rev-vdW-DF2//r²SCAN+rVV10 run on Si(100)-(2×1) passivated with one Cl per dimer atom (two per dimer), etch step (*Ge)(*Si)SiCl2 + Cl2(g) → (*Si)SiCl3 + *GeCl (Cl2 breaking the Si-Ge back bond; once the site has reacted with 1 Cl2; Ge in place of one of the site's Si neighbours), A = 1.18 nm² per surface cell (remark: r2SCAN+rVV10 missed its lab check on barriers; a lower path may exist; includes the strain of a crowded layer) finished: activation barrier (from the adsorbed state) = 0.45 eV, transition-state energy (relative to the separated reactants) = 0.33 eV, reverse barrier = 2.51 eV, overall barrier (largest rise from any state to a later one) = 0.45 eV
rev-vdW-DF2//r²SCAN+rVV10 run on α-cristobalite SiO2(101) with 4.9 single silanols per nm², reaction O-H* + MoCl5 → O-MoCl4* + HCl (first ligand exchange), 1.63 nm² cell (remark: r2SCAN+rVV10 missed its lab check on barriers) finished: activation barrier (from the adsorbed state) = 0.51 eV, transition-state energy (relative to the separated reactants) = -0.26 eV, reverse barrier (from an intermediate) = 0.59 eV, overall barrier (largest rise from any state to a later one, desorption included) = 0.51 eV
optB88-vdW//r²SCAN+rVV10 run on a-HfO2 with an OH site density of 6.7 sites/nm², reaction O-H* + HfCp(NMe2)3 → O-Hf(NMe2)3* + CpH (HfCp(NMe2)3 = (cyclopentadienyl)tris(dimethylamido)hafnium), slab cell with a surface area of 1.19 nm² (remark: r2SCAN+rVV10 missed its lab check on barriers; a higher saddle may lie on the way; crowded by its periodic images; includes a rearrangement of the surface; one patch of a glass that a learned potential made; other bonds change too) finished: activation barrier (from the adsorbed state) = 0.99 eV
RPBE//r²SCAN+rVV10 run on hydroxylated α-Al2O3(0001), with 15.3 bridging OH per nm², reaction O-H* + O-SiHCl2* → (O)2SiHCl* + HCl (later ligand exchange; following O-H* + SiHCl3 → O-SiHCl2* + HCl; the grafted Si is bonded to one O of the surface), 1.37 nm² cell (remark: r2SCAN+rVV10 missed its lab check on barriers) finished: activation barrier = 0.53 eV, reverse barrier (from the adsorbed products) = 0.28 eV, overall barrier (largest rise from any state to a later one, desorption included) = 0.53 eV
r²SCAN+rVV10 run on β-Si3N4(0001) surface with 6.0 NH2/nm² and 6.0 NH/nm², reaction N-BCl2* + NH3 → N-BCl(NH2)* + HCl (co-reactant's ligand exchange; following N-H* + BCl3 → N-BCl2* + HCl; the grafted B is bonded to one NH of the surface), lateral cell area of 1.50 nm² (remark: this method missed its lab check on barriers) finished: activation barrier (from the adsorbed state) = 0.36 eV, transition-state energy (relative to the separated reactants) = -0.56 eV, reverse barrier (from the adsorbed products) = 0.68 eV, overall barrier (largest rise from any state to a later one, desorption included) = 1.18 eV
rev-vdW-DF2//r²SCAN+rVV10 run on dimerized Si0.5Ge0.5(100)-(2×1) with all dimer atoms singly capped by hydrogen, etch step (*Ge)2(*SiH)GeH + NF2(g) → (*Ge)2(*SiH)Ge• + NHF2(g) (NF2• taking H), 1.22 nm² slab model (remark: r2SCAN+rVV10 missed its lab check on barriers; one random arrangement of the alloy; semilocal DFT tends to lower or remove radicals' barriers) finished: activation barrier (from the adsorbed state) = 0.11 eV, transition-state energy (relative to the separated reactants) = -0.01 eV, reverse barrier (from the adsorbed products) = 0.46 eV, overall barrier (largest rise from any state to a later one, desorption included) = 0.25 eV
r²SCAN+rVV10 run on a-TiO2 with an OH site density of 4.1 sites/nm², reaction EtOH → OEt* + H* (by O-H scission; EtOH = ethanol), slab cell with a surface area of 1.46 nm² (remark: this method missed its lab check on barriers; one patch of a glass that a learned potential made; the saddle may be that of another motion) finished: activation barrier (from the adsorbed state) = 0.64 eV, transition-state energy (relative to the separated reactants) = -0.60 eV
rev-vdW-DF2//r²SCAN+rVV10 run on H-terminated In0.25Ga0.75N(0001) apart from the reaction site, reaction NH3(g) + CH3* → NH2* + CH4(g) (exchange with a surface group; the molecule's H atom bonds to the surface group's C atom, and the rest of the molecule stays on the surface) at a surface Ga atom, θ_H = 0.75 ML, neighbouring Ga site occupied by H, cell area 1.11 nm² (remark: not checked against measurements; one random arrangement of the alloy) finished: activation barrier (from the adsorbed state) = 1.41 eV, transition-state energy (relative to the separated reactants) = -0.14 eV, reverse barrier (from the adsorbed products) = 0.43 eV
optB88-vdW//r²SCAN+rVV10 run on bare TiN(100), reaction Mo(PhEt)2 → Mo(PhEt)* + PhEt* (Mo(PhEt)2 = bis(ethylbenzene)molybdenum) at a full inhibitor layer of acetylacetone (enol) (bound by Hacac → C5H7O2* + ½ H2; 3.4 per nm²), less one molecule per cell,, 1.78 nm² cell (remark: not checked against measurements; from a constrained structure, not a true saddle; its electronic state is in doubt) finished: activation barrier (from the adsorbed state) = 5.49 eV
r²SCAN+rVV10 run on bare amorphous InGaZnO4 surface, etch step *Zn + *OH + HF(g) → *Zn-F + H2O(g) (HF turning OH into H2O, with its F going to Zn; once the site has reacted with 1 HF), A = 1.16 nm² per surface cell (remark: not checked against measurements; a barrierless path may exist; one patch of a glass that a learned potential made; the saddle may be that of another motion) finished: activation barrier (from an intermediate) = 0.26 eV, transition-state energy (relative to the separated reactants) = -0.13 eV
r²SCAN+rVV10 run on clean Mo(110), reaction SiMe(NMe2)3 → SiMe(NMe2)2* + NMe2* (SiMe(NMe2)3 = tris(dimethylamino)(methyl)silane), slab cell with a surface area of 1.12 nm² (remark: this method missed its lab check on barriers; the saddle may be that of another motion) finished: activation barrier (from the adsorbed state) = 0.05 eV, transition-state energy (relative to the separated reactants) = -1.69 eV, largest barrier from a minimum on the path itself = 0.34 eV